DFT results

BiTiHfAs (P-6m2) | r2SCAN | free-carrier plasma frequency 2.08 eV | rms band velocity at the Fermi level 3.24 ×10⁵ m/s | λ × ρ0 40.5 ×10⁻¹⁶ Ω m² | lowest free-carrier plasma energy 1.89 eV | maximum plasma frequency 2.17 eV | product of bulk resistivity and mean free path (ρ0λ) along the optimal axis 36.3 ×10⁻¹⁶ Ω m²
Na2ThF6 (P321) | r2SCAN | density of states effective mass for electrons 20 mₑ | Nc at 300 K 2.2e+21 cm^-3 | spacing of the two lowest CBs 0.23 eV | effective mass (holes) 4.2 mₑ | hole density-of-states effective mass 12 mₑ | valence band effective density of states Nv at 300 K 1e+21 cm^-3
Cu2La4N (I4/mmm) | r2SCAN | N_5d(EF) of La in states/(eV·La atom) 1.19 | N_4f(EF) of La in states/(eV·La atom) 0.092 | N_3d(EF) of Cu in states/(eV·Cu atom) 0.097 | N_2p(EF) of N in states/(eV·N atom) 0.072
CaTa2O21P6 (C2/m) | r2SCAN | hole effective mass along the b axis 1.7 mₑ | mh at 15° to the (100) plane normal 49 mₑ
Zn3PdCa2 (R-3m) | r2SCAN | G-modulus 29.8 GPa | Young's modulus 77.8 GPa | ν 0.30 | ρ 5.54 g/cm3 | bulk modulus 66.1 GPa | universal anisotropy 0.39
GaInSr3Si2 (Imm2) | r2SCAN | C44 26.7 GPa | C55 30.6 GPa | C66 35.3 GPa
Cs3Sr2USe6 (C2/m) | r2SCAN+rVV10 shifted to the HSE06 gap | refractive index at 589 nm normal to the ab plane 2.30 | refractive index n at 3° from [100] (λ = 589 nm) 2.36 | nb(589 nm) 2.36
La2Ir3CuSn4 (P-4m2) | r2SCAN | density of states at the Fermi level with spin-orbit coupling 0.61 per eV per atom